Formula & Space group & Functional & Remark & Maximum zone-center phonon frequency (no LO-TO splitting) [cm^-1] \\
\hline
NiAg3 & Pmmm & MACE-MPA-0 (machine-learned potential) & doubtful: it relaxed to a cell whose proportions differ from the given one's by over 8%; without LO-TO splitting & 169 \\